crystal & symmetry & functional & calculated band gap [eV] & expt. \\
\hline
Sc4Se3S & Pm-3m & DFT-PBEsol & 0.00 & - \\
rock-salt magnesium selenide & - & HSE06@PBE & 2.73 & MgSe (zincblende, F-43m): band gap = 4.0 eV \\